crystal, symmetry, system, functional, remark, result, measured
NH4LiSeO4, "Pna2_1, #33", -, r2SCAN meta-GGA, -, heat of formation -0.94 eV/atom, -
Cu2HfO3, "P6_3cm, #185", -, HSE06 hybrid DFT, -, highest Γ-point phonon frequency without LO–TO splitting (HSE06) 787 1/cm; IR intensity of the strongest mode (HSE06) 1298 km/mol per formula unit; volume-normalised total infrared band strength at the HSE06 level 44.16 km/mol per Å³; HSE06 intensity of the strongest IR band as a share of the total IR intensity 36 %, -
BeAl3As3Te, R3m, -, DD-r²SCANH with spin-orbit coupling, -, "DD-r²SCANH direct–fundamental gap difference Eg,dir − Eg 0.60 eV", -
KBa3Mn6Ga2As8, "P-3m1, #164", -, r2SCAN meta-GGA, -, maximum local magnetic moment 4.06 μB; net magnetization 0.00 T; absolute spin polarisation at the Fermi level 0.00 %; energy of the lowest non-ferromagnetic order relative to the ferromagnetic state -207 meV per magnetic atom, -
zeta-V2O5, C2/m, temperature: 300, HSE06 hybrid DFT, -, "phonon thermal conductivity in the direction of highest conductivity at 300 K from HSE06 Boltzmann transport calculations 6.66 W m-1 K-1; average lattice thermal conductivity without isotope scattering at 300 K from the Boltzmann transport equation using HSE06 4.09 W m-1 K-1; proportion of heat-carrying phonon scattering due to 4-phonon interactions at 300 K (Peierls-Boltzmann equation, HSE06 hybrid functional) 13.6 %; κ-weighted median phonon MFP (HSE06, BTE, 300 K) 24.5 nm; a-axis lattice thermal conductivity at 300 K (BTE, HSE06) 2.38 W m-1 K-1; κL along b at 300 K (BTE, HSE06) 6.66 W m-1 K-1", V2O5 (Pmmn): thermal conductivity = 4.4 W/(m K) (298 K)
RuPtSb6, C2/m, -, r²SCAN+rVV10, -, ρ 8.41 g/cm3; energy relative to competing phases -33 meV per atom; cohesive energy 4.04 eV/atom, -
GeAs, "Fm-3m, #225", -, DFT (PBEsol), -, shear modulus of elasticity 49 GPa; Young modulus 124 GPa, -
Pb2ScSbO6, "R3, #146", (01-12) slab, r2SCAN meta-GGA, may be polar, surface energy 0.96 J/m^2, -
Os2TiAl, "P4/mmm, #123", -, r2SCAN meta-GGA, -, shear modulus of elasticity 128 GPa; Young modulus 330 GPa, -
ordered In0.75Ga0.25N, "Cm, #8", -, HSE06 hybrid DFT, -, atomic volume 14.4 Å³ per atom, -
Sr4Mn3O10, "Cmce, #64", temperature: 300, r²SCAN+U, without scattering by spins, "largest eigenvalue of κ_lat (r2SCAN+U, phonon BTE, T = 300 K) 2.46 W m-1 K-1; directionally averaged isotopically pure lattice thermal conductivity κ_lat at 300 K from the Boltzmann transport equation with r²SCAN+U 1.90 W m-1 K-1; r2SCAN+U phonon thermal conductivity in the a direction at 300 K from Boltzmann transport theory 2.46 W m-1 K-1; b-axis κL at 300 K from the phonon BTE with r2SCAN+U 1.27 W m-1 K-1; lattice thermal conductivity along the c axis at 300 K (BTE, r2SCAN+U) 1.96 W m-1 K-1", -
LN-type ZnTiO3, -, -, TASK, -, computed TASK lowest direct band gap minus fundamental band gap 0.06 eV, -